Formula  Symmetry  Case  Method  Remark  ΔE_f [eV]
Nb2WSe2Te4  P3m1  neutral Se vacancy (site 2 of 2), 36-atom cell, from the pure elements  PET-OMAD-S (machine-learned potential)  doubtful: it includes the strain energy of another functional's geometry  3.69
Mo2 Re1 Te8 V1  Imm2  neutral Vac_Te center (site 3 of 4), 24-atom cell, from the pure elements  r2SCAN+rVV10  -  3.04